Computed values

## Mg2Rh5AlB2 [P4/mbm]
r2SCAN+SOC results
remark: The undoped crystal's own electrons and holes change the coefficient by 10 μV/K or more up to 10²¹ per cm³ at 300 K, up to 10²¹ at 600 K and up to 10²¹ at 900 K, and the second set's often at heavier doping and lower temperature too. Those values hang on the overlap, and on giving electrons and holes the same relaxation time. r2SCAN can close a real gap
intrinsic conductivity per unit relaxation time (σ/τ) at room temperature: 350 ×10¹⁸ per Ω m s
intrinsic conductivity per unit relaxation time (σ/τ) at T = 600 K: 350 ×10¹⁸ per Ω m s
intrinsic conductivity per unit relaxation time (σ/τ) at T = 900 K: 340 ×10¹⁸ per Ω m s

## CuPtWO6 [Pc], 300 K
r2SCAN results
lattice component of thermal conductivity (κ_l): 8.0 W m-1 K-1
isotopically pure lattice thermal conductivity: 8.1 W m-1 K-1
phonon thermal conductivity κ_ph in grains of size 100 nm: 5.1 W m-1 K-1
phonon thermal diffusivity D_ph: 2.8 mm²/s
C_V per unit volume: 2.83 MJ/(m³ K)
mode-heat-capacity-weighted average anharmonic linewidth as a percentage of frequency: 1.4

## Mn2VO6 [P42/mnm], 300 K
r2SCAN+U results
intragranular κ_lat along the a axis (grain size 100 nm): 13 W m-1 K-1
single-grain lattice thermal conductivity κ_l (b axis, 100 nm grain): 13 W m-1 K-1
intragrain lattice thermal conductivity along c for a grain size of 100 nm: 21 W m-1 K-1

## Ca3PI3 [I4132], 600 K
r2SCAN+rVV10 results
upper cut-off frequency enclosing 50% of the integrated spectral thermal conductivity κ(ω) for 100 nm grains: 28 cm-1
upper cut-off frequency enclosing 90% of the integrated spectral thermal conductivity κ(ω) for 100 nm grains: 75 cm-1